Computed values

the gas-phase reaction Sn(OMe)4 + NH3 → Sn(NH2)(OMe)3 + MeOH | transition-state theory on PBE0-D3(BJ) (remark: not checked against measurements; the saddle lies below the separated products; the reactants first form a complex; the barrier from the reactants' complex may be much higher) | log10 of the rate per molecule in s⁻¹ at a co-reactant partial pressure of 100 Pa and 200 °C 2.5 | log10 of the rate per molecule in s⁻¹ at a co-reactant partial pressure of 100 Pa and 300 °C 2.4 | log10 of the rate per molecule in s⁻¹ at a co-reactant partial pressure of 100 Pa and 400 °C 2.4
gas-phase reaction B(NEtMe)3 + NH3 → B(NH2)(NEtMe)2 + HNEtMe | transition-state theory on ωB97M-V//PBE0-D3(BJ) (remark: not checked against measurements; the barrier from the reactants' complex may be much higher) | log10 of the rate per molecule in s⁻¹ at a co-reactant partial pressure of 100 Pa and 200 °C -11.2 | log10 of the rate per molecule in s⁻¹ at a co-reactant partial pressure of 100 Pa and 300 °C -8.9 | log10 of the rate per molecule in s⁻¹ at a co-reactant partial pressure of 100 Pa and 400 °C -7.2
gas-phase reaction Al(NEt2)3 + H2O → Al(NEt2)2(OH) + HNEt2 | transition-state theory on CCSD(T)//PBE0-D3(BJ) (remark: not checked against measurements; the saddle lies below the separated products; the reactants first form a complex; the barrier from the reactants' complex may be much higher) | log10 of the rate per molecule in s⁻¹ at a co-reactant partial pressure of 100 Pa and 300 °C 6.4 | log10 of the rate per molecule in s⁻¹ at a co-reactant partial pressure of 100 Pa and 400 °C 5.7
gas-phase reaction Pt(dmap)2 + H2O → Pt(OH)(dmap) + Hdmap, dmap: 1-dimethylamino-2-propoxo | transition-state theory on PBE0-D3(BJ) (remark: not checked against measurements; the saddle lies below the separated products; the barrier from the reactants' complex may be much higher) | log10 of the rate per molecule in s⁻¹ at a co-reactant partial pressure of 100 Pa and 200 °C -9.1 | log10 of the rate per molecule in s⁻¹ at a co-reactant partial pressure of 100 Pa and 300 °C -6.1 | log10 of the rate per molecule in s⁻¹ at a co-reactant partial pressure of 100 Pa and 400 °C -4.8
gas-phase reaction SiHCl3 + HF → SiHFCl2 + HCl | transition-state theory on CCSD(T)//PBE0-D3(BJ) (remark: not checked against measurements; the barrier from the reactants' complex may be much higher) | log10 of the rate per molecule in s⁻¹ at a co-reactant partial pressure of 100 Pa and 200 °C -10.2 | log10 of the rate per molecule in s⁻¹ at a co-reactant partial pressure of 100 Pa and 300 °C -7.9 | log10 of the rate per molecule in s⁻¹ at a co-reactant partial pressure of 100 Pa and 400 °C -6.2
the gas-phase reaction Ga(OtBu)3 + H2O → Ga(OH)(OtBu)2 + tBuOH | transition-state theory on ωB97M(2)//PBE0-D3(BJ) (remark: not checked against measurements; the saddle lies below the separated products; the reactants first form a complex; the barrier from the reactants' complex may be much higher) | log10 of the rate per molecule in s⁻¹ at a co-reactant partial pressure of 100 Pa and 200 °C 5.5 | log10 of the rate per molecule in s⁻¹ at a co-reactant partial pressure of 100 Pa and 300 °C 5.0 | log10 of the rate per molecule in s⁻¹ at a co-reactant partial pressure of 100 Pa and 400 °C 4.7
gas-phase reaction GaEt3 + NH3 → GaEt2(NH2) + C2H6 | transition-state theory on ωB97M-V//PBE0-D3(BJ) (remark: not checked against measurements; the barrier from the reactants' complex may be much higher) | log10 of the rate per molecule in s⁻¹ at a co-reactant partial pressure of 100 Pa and 200 °C -5.3 | log10 of the rate per molecule in s⁻¹ at a co-reactant partial pressure of 100 Pa and 300 °C -3.9 | log10 of the rate per molecule in s⁻¹ at a co-reactant partial pressure of 100 Pa and 400 °C -2.9
gas-phase reaction IrH(PF3)4 + NH3 → Ir(NH2)(PF3)4 + H2 | transition-state theory on ωB97M(2)//PBE0-D3(BJ) (remark: not checked against measurements; a lower saddle may have been missed; the barrier from the reactants' complex may be much higher) | log10 of the rate per molecule in s⁻¹ at a co-reactant partial pressure of 100 Pa and 200 °C -32.2 | log10 of the rate per molecule in s⁻¹ at a co-reactant partial pressure of 100 Pa and 300 °C -25.8 | log10 of the rate per molecule in s⁻¹ at a co-reactant partial pressure of 100 Pa and 400 °C -21.3
gas-phase reaction Se(NEt2)2 + NH3 → Se(NH2)(NEt2) + HNEt2 | transition-state theory on PBE0-D3(BJ)//ωB97M-V (remark: not checked against measurements; the barrier from the reactants' complex may be much higher) | log10 of the rate per molecule in s⁻¹ at a co-reactant partial pressure of 100 Pa and 200 °C -12.0 | log10 of the rate per molecule in s⁻¹ at a co-reactant partial pressure of 100 Pa and 300 °C -9.5 | log10 of the rate per molecule in s⁻¹ at a co-reactant partial pressure of 100 Pa and 400 °C -7.8
gas-phase reaction Ru(hfac)2(CO)2 + H2 → RuH(hfac)(CO)2 + Hhfac, hfac: hexafluoroacetylacetonato | transition-state theory on ωB97M(2)//ωB97M-V (remark: not checked against measurements; the saddle lies below the separated products; oxidative addition wasn't searched) | log10 of the rate per molecule in s⁻¹ at a co-reactant partial pressure of 100 Pa and 200 °C -4.9 | log10 of the rate per molecule in s⁻¹ at a co-reactant partial pressure of 100 Pa and 300 °C -3.4 | log10 of the rate per molecule in s⁻¹ at a co-reactant partial pressure of 100 Pa and 400 °C -2.4
gas-phase reaction AsBr3 + NH3 → AsBr2(NH2) + HBr | transition-state theory on r2SCAN-D4//PBE0-D3(BJ) (remark: not checked against measurements; the saddle lies below the separated products; the barrier from the reactants' complex may be much higher) | log10 of the rate per molecule in s⁻¹ at a co-reactant partial pressure of 100 Pa and 200 °C -0.6 | log10 of the rate per molecule in s⁻¹ at a co-reactant partial pressure of 100 Pa and 300 °C 0.0 | log10 of the rate per molecule in s⁻¹ at a co-reactant partial pressure of 100 Pa and 400 °C 0.4
the gas-phase reaction CrO2Cl2 + H2O → CrO2Cl(OH) + HCl | transition-state theory on PBE0-D3(BJ) (remark: not checked against measurements; the barrier from the reactants' complex may be much higher) | log10 of the rate per molecule in s⁻¹ at a co-reactant partial pressure of 100 Pa and 200 °C -5.7 | log10 of the rate per molecule in s⁻¹ at a co-reactant partial pressure of 100 Pa and 300 °C -4.2 | log10 of the rate per molecule in s⁻¹ at a co-reactant partial pressure of 100 Pa and 400 °C -3.1